Calculated properties

Task: estimate the MACE-MPA-0+D3(BJ) (machine-learned potential) result for cubic ZrAg3NaSe4 in No. 215.
Answer: lowest ω_opt(Γ) (< 0 if imaginary) 17.68 cm-1

Task: estimate the optB88-vdW result for orthorhombic SnSe in No. 62 (under +6.75% shear between [010] and [100]).
Answer: lowest ω_opt(Γ) (< 0 if imaginary) 25.00 cm-1

Q: What does DFT (r2SCAN) give for rhombohedral Pt4SrO8 in No. 166?
A: The lowest ω_opt(Γ) (< 0 if imaginary) is -351.0 cm-1.

Q: What does DFT (PBEsol) give for Hg3ZnSTe3 in R3m?
A: The lowest ω_opt(Γ) (< 0 if imaginary) is 16.69 cm-1.

Task: estimate the hybrid DFT (HSE06) result for tetragonal Mo5W2Al in No. 139.
Answer: lowest ω_opt(Γ) (< 0 if imaginary) 143.5 cm-1

Task: estimate the hybrid DFT (HSE06) result for Ba2ZnWO6 in Fm-3m (+3.6% biaxial strain in the (110) plane, other dimensions held).
Answer: lowest ω_opt(Γ) (< 0 if imaginary) -64.65 cm-1

Q: What does MACE-MPA-0 (machine-learned potential) give for ScAlO3 in P21/m?
A: The lowest ω_opt(Γ) (< 0 if imaginary) is 119.2 cm-1.

Q: What does PET-OMat-S (machine-learned potential) give for rhombohedral Cu3CdO4 in No. 160?
A: The lowest ω_opt(Γ) (< 0 if imaginary) is 31.77 cm-1.

Task: estimate the hybrid DFT (HSE06) result for trigonal V3TaGe2C2 in No. 156.
Answer: lowest ω_opt(Γ) (< 0 if imaginary) 106.3 cm-1

Q: What does DFT (r2SCAN) give for LiMgPdSn-type GaCoFeCr (remark: doubtful: the cells may be in different spin or electronic states, so their differences needn't come from the stated change)?
A: The lowest ω_opt(Γ) (< 0 if imaginary) is 204.9 cm-1.

Task: estimate the hybrid DFT (HSE06) result for ZrTaFe2 in P4/mmm (on the lattice of ZrTaRu2) (remark: doubtful).
Answer: lowest ω_opt(Γ) (< 0 if imaginary) -130.2 cm-1

Q: What does PET-OMAD-S+D3(BJ) (machine-learned potential) give for chalcopyrite GaAgSe2 (uniaxial [110] strain of +0.8%)?
A: The lowest ω_opt(Γ) (< 0 if imaginary) is 13.00 cm-1.

Task: estimate the DFT (PBEsol) result for rhombohedral NaScSSe in No. 160 (remark: doubtful).
Answer: lowest ω_opt(Γ) (< 0 if imaginary) 100.7 cm-1

As measured, ZrO2 (phase not stated) has a thermal conductivity of 1.97 W/(m K).
Task: estimate the DFT (PBEsol) result for monoclinic ZrO2 in No. 12.
Answer: lowest ω_opt(Γ) (< 0 if imaginary) 95.42 cm-1, lattice thermal conductivity at room temperature, averaged over x, y and z 8.256 W/(m·K) and average lattice thermal conductivity of the isotopically pure crystal at room temperature 8.301 W/(m·K)

Task: estimate the DFT (PBEsol) result for cubic GaPd3 in No. 221.
Answer: lowest ω_opt(Γ) (< 0 if imaginary) 118.6 cm-1

Task: estimate the PET-OMAD-S+D3(BJ) (machine-learned potential) result for GaAlTeS in P3m1.
Answer: lowest ω_opt(Γ) (< 0 if imaginary) 25.63 cm-1